LuAgS2 (space group I41md), at 1.5 GPa
functional: DFT (r2SCAN)
hole effective mass (harmonic mean over directions): 0.532 m_e

PbZn3S2Se2 (space group Cmm2)
functional: PBEsol+D3
average electron effective mass: 0.27 m_e